Calculated properties

At the PET-OMAD-S (machine-learned potential) level, Y4SSe5 [C2/m] shows an energy of formation of -1.9 eV per atom.

According to r2SCAN, BaYMn4P4 [P4/mmm] (remark: doubtful) has a shear modulus (Hill average) of 67.24 GPa, a Young's modulus (Hill average) of 165.4 GPa, an elastic constant C11 of 201.2 GPa, an elastic constant C12 of 92.23 GPa, an elastic constant C13 of 58.86 GPa and an elastic constant C33 of 130.7 GPa.

At the HSE06 level, Sr4Zn [I4/mmm, No. 139] shows a bulk modulus of 15 GPa.

According to PET-OMat-S (machine-learned potential), WCo2Zn [P4/mmm, No. 123] has a volume of 12 Å³ per atom.

According to PBEsol, InGa2Al3N6 [P3m1, No. 156] (-1.5% biaxial strain parallel to (0001)) has an energy relative to the unstrained cell of 6.690 meV/atom and a mean in-plane stress, positive in tension of -6.170 GPa.

At the rev-vdW-DF2 level, SnPt4Te10 [C2/m, No. 12] (at p = 3 GPa) shows a calculated band gap of 0.0 eV.

At the rMS-RPBEl level, Nb2Mn [I4/mmm, No. 139] shows a density of states within about 0.2 eV of the Fermi level of 0.508 states/eV per atom and a mean Fermi velocity of 5.834 10⁵ m/s.

At the r2SCAN level, Ag3TlGa2Se6 [I-4, No. 82] shows a lattice constant a of 6.060 Å, a lattice constant c of 34.38 Å, a density of 6.005 g/cm³ and a mean distance to the nearest neighbour of 2.502 Å.

According to SevenNet-l3i5 (machine-learned potential), Cu6ZnO8 [Fm-3m, No. 225] (remark: without LO-TO splitting) has a top optical phonon of 544 cm⁻¹.

According to r2SCAN, IrSn2 [Fm-3m, No. 225] (-0.75% biaxial strain parallel to (110)) has a density of 11.08 g/cm³, a mean distance to the nearest neighbour of 2.747 Å, a shortest distance from Ir to its first shell of neighbours of 2.747 Å, a longest distance from Ir to its first shell of neighbours of 2.763 Å and a strain normal to the (110) plane of 0.963 %.

At the PET-MAD-S 1.6 (machine-learned potential) level, cubic Mg2Si (+1.6% axial strain in the [111] direction) shows an energy relative to the unstrained cell of 1.907 meV/atom and a uniaxial stress, positive in tension of 1.754 GPa.

According to HSE06, Ge4SnSTe2Se2 [C2/m, No. 12] has a calculated smallest direct gap of 0.499 eV.